Computed values

Crystal	System	Theory	Remark	Reaction barrier measured from the adsorbed initial state [eV]	Transition-state energy relative to the separated reactants [eV]	ΔE‡_rev (adsorbed products → TS) [eV]	Largest forward energy span between any two states of the reaction profile, including desorption [eV]
diamond(111), with one H on each top C atom	etch step (*C)3CH + HF(g) → (*C)3CF + H2(g) (HF replacing H), 0.88 nm² cell	HSE06-D3(BJ)//r²SCAN+rVV10 with a ωB97M-V cluster correction	r2SCAN+rVV10 missed its lab check on barriers	3.84	3.75	3.07	3.84